Calculated properties

Crystal; Symmetry; System; Functional; Magnetic moment per atom [μB per atom]; measured
L10 NiFe; P4/mmm; started as P4/mmm; PBE; 1.63; Fe0.5Ni0.5 (alloy, Fm-3m): saturation moment per atom 1.56 μB (single crystal, 300 K, disordered, volume magnetization)
MnBiS2Cl; C2/m, No. 12; +3% biaxial (001) strain at constant perpendicular cell length; PBE+U; 1.00; -
KLaCrO3; C2, No. 5; (001) plane strained biaxially by +0.8%; HSE06; 0.00; -
Na2FeCdAs2; P-4m2, No. 115; antiferromagnetic order between adjacent (100) planes; PBEsol; 0.00; -
PtNi; P-6m2, No. 187; -; LDA (VWN); 0.52; PtNi (disordered, Fm-3m): saturation moment per atom 0.25 μB (disordered, vibrating sample magnetometer)
FeCoB2; Pmc21, No. 26; uniaxial strain ε = +1.6% along [001]; PBE; 0.29; -
La2AlNiO6; P4/mmm, No. 123; -; HSE06; 0.03; -
KFeF4; Cmcm, No. 63; -; r2SCAN; 0.00; -